DFT results

r²SCAN predicts that TlMgVO4 (F-43m) has a calculated minimum vertical band gap in the presence of SOC of 3.49 eV.

r²SCAN predicts that CaMg3Cu8 (R3m) has a ΔHf of -0.12 eV/atom.

r²SCAN predicts that Cs3RbCr2O8 (P-3m1) has a ΔHf of -2.15 eV/atom.

r2SCAN+U shifted to the HSE06 gap gives Lu2MgWO6 (P1) a static refractive index n(0) of 2.14, an optical permittivity ε_opt of 4.58, a refractive index at 589 nm of 2.16, a long-wavelength birefringence of 0.051, a 589 nm birefringence of 0.104 and an absorption threshold for vertical transitions at α = 1 μm⁻¹ of 1.91 eV.

r²SCAN gives Ta5GaSi2 (I4/mcm) a density of states at the Fermi level with spin-orbit coupling of 0.15 per eV per atom.

r²SCAN gives EuGe2-type CaSi2 a number of electrons in occupied 3p states per Si atom of 3.2 and an occupied Si 3p band centre relative to EF of -3.89 eV.

r²SCAN gives V2RhIr5 (Amm2) an ε1 at 633 nm of 15 and an optical dielectric constant (imaginary part, 633 nm) of 55.

r2SCAN+rVV10 predicts that KHfPS5 (C2/m) has a minimum P–S interatomic distance of 1.98 angstrom, a minimum Hf–S interatomic distance of 2.42 angstrom and a minimum K–S interatomic distance of 3.18 angstrom.

r²SCAN gives Ca2Rh4IrB4 (Fmmm) a reflectivity for light of wavelength 450 nm of 44 %, a reflectivity for light of wavelength 550 nm of 47 %, a reflectivity for light of wavelength 633 nm of 55 % and a reflectivity for light of wavelength 650 nm of 55 %.

r²SCAN gives Au2ZnAl2 (Pmmn) an avg. Bader charge (Au) of -2.09 e, an avg. Bader charge (Zn) of 0.48 e and an avg. Bader charge (Al) of 1.85 e.

r2SCAN+rVV10 predicts that K3La2TbSe6 (C2/m) has a conduction-band effective mass along b of 0.58 m_0, an electron effective mass in a direction tilted 4 degrees from the a axis of 0.59 m_0 and a me* at 4° from the ab-plane normal of 0.70 m_0.

r2SCAN with spin–orbit coupling gives TaOBrCl2 (C2/m) a valence-band spin splitting Δv of 0.00 meV, a valence-band spin-splitting constant of 0.00 eV Å, a conduction-electron spin splitting of 0.00 meV and a coefficient α of the linear-in-k spin splitting in the conduction band of 0.00 eV Å.